DFT results

| Crystal | Symmetry | System | Theory | Remark | Total magnetic moment per cell [μB] | Largest local magnetic moment (spin contribution) [μB] |
|---|---|---|---|---|---|---|
| In₄GaAl₂As₇ (indium gallium aluminum arsenide) | R3m | neutral arsenic-on-indium antisite (As_In) (site 2 of 4), calculated in a cell of 42 atoms | r²SCAN | - | 0.000 | 0.000 |
| FeB₄ (iron boride) | P6₃/mmc | gallium on the boron site (Ga_B) (7-fold site), substituted fraction x = 1/32 | r²SCAN | doubtful | 10.77 | 1.953 |
| SrAl2Te4 | Cccm | Sb substituting for Te (site 2 of 2), 1 in 24 | GGA-PBEsol | doubtful: the moment doesn't fit the electron count, so bands are partly filled on this k-mesh | 0.733 | 0.169 |
| Ba2ZrTiO6 | Fm-3m | neutral F interstitial, 30-atom cell | GGA-PBEsol | - | 1 | 0.493 |